Task: estimate the GGA-PBE result for MgZnO<sub>2</sub> (#115) (+1.2% equibiaxial strain in (100)).
Answer: energy relative to the unstrained cell 2.255 meV/atom and mean in-plane stress, positive in tension 2.567 GPa

Task: estimate the CHGNet 0.3.0 (machine-learned potential) result for Mn<sub>4</sub>GaAlB<sub>4</sub> (#12) (under biaxial strain of +1.5% in the (010) plane, other dimensions fixed).
Answer: energy relative to the unstrained cell 4.478 meV/atom and mean in-plane stress, positive in tension 4.569 GPa